crystal	symmetry	theory	result
orthorhombic Fr9BiSb2	Immm	HSE06	density 6.309 g/cm³; mean nearest-neighbour (NN) spacing 4.094 Å; lattice parameter a 6.730 Å; cell parameter along the b axis 9.526 Å; c 20.20 Å; Bi–neighbour distance averaged over the 8 closest atoms 4.175 Å
GaB3P4	Amm2	r²SCAN	density 3.251 g/cm³; mean nearest-neighbour (NN) spacing 2.006 Å; lattice parameter a 3.333 Å; cell parameter along the b axis 8.189 Å; c 8.459 Å; Ga–neighbour distance averaged over the 4 closest atoms 2.243 Å
SnSi2GeSe8	C2	HSE06	density 4.218 g/cm³; mean nearest-neighbour (NN) spacing 2.307 Å; lattice parameter a 8.537 Å; cell parameter along the b axis 9.491 Å; c 8.544 Å; β (conventional cell) 90.03 °
hexagonal Mg12Zn2InGa3	P-6	r²SCAN	density 3.453 g/cm³; mean nearest-neighbour (NN) spacing 2.833 Å; lattice parameter a 7.893 Å; c 6.653 Å; Ga–neighbour distance averaged over the 11 closest atoms 3.003 Å; In–neighbour distance averaged over the 11 closest atoms 3.079 Å
monoclinic CaMgLa4Se5S	Pm	r²SCAN	density 5.487 g/cm³; mean nearest-neighbour (NN) spacing 2.893 Å; lattice parameter a 7.254 Å; cell parameter along the b axis 4.184 Å; c 10.44 Å; β (conventional cell) 90.21 °
monoclinic Cs4CrSe3S	Cm	HSE06	density 3.870 g/cm³; mean nearest-neighbour (NN) spacing 2.857 Å; lattice parameter a 10.16 Å; cell parameter along the b axis 10.24 Å; c 8.564 Å; β (conventional cell) 124.9 °
ZrTi2V6Mn3	Immm	r²SCAN	density 6.655 g/cm³; mean nearest-neighbour (NN) spacing 2.504 Å; lattice parameter a 4.204 Å; cell parameter along the b axis 8.744 Å; c 8.924 Å; Ti–neighbour distance averaged over the 14 closest atoms 2.770 Å
monoclinic Y2Pd2Pt4Si	C2/m	r²SCAN	density 12.58 g/cm³; mean nearest-neighbour (NN) spacing 2.503 Å; lattice parameter a 9.850 Å; cell parameter along the b axis 5.628 Å; c 6.607 Å; β (conventional cell) 120.2 °
TiAl4	I4/m	GGA-PBEsol	density 3.261 g/cm³; mean nearest-neighbour (NN) spacing 2.733 Å; lattice parameter a 6.456 Å; c 3.806 Å; Al–neighbour distance averaged over the 12 closest atoms 2.828 Å
monoclinic Au2AsPO8	C2	r²SCAN	density 5.919 g/cm³; mean nearest-neighbour (NN) spacing 1.685 Å; lattice parameter a 7.893 Å; cell parameter along the b axis 5.728 Å; c 7.845 Å; β (conventional cell) 96.67 °
monoclinic RbAgCl3	C2/c	r²SCAN	density 3.345 g/cm³; mean nearest-neighbour (NN) spacing 2.553 Å; lattice parameter a 16.05 Å; cell parameter along the b axis 4.390 Å; c 9.966 Å; β (conventional cell) 122.0 °
monoclinic Sb2Ge2O7	C2/m	HSE06	density 5.488 g/cm³; mean nearest-neighbour (NN) spacing 1.823 Å; lattice parameter a 7.214 Å; cell parameter along the b axis 8.712 Å; c 4.870 Å; β (conventional cell) 98.07 °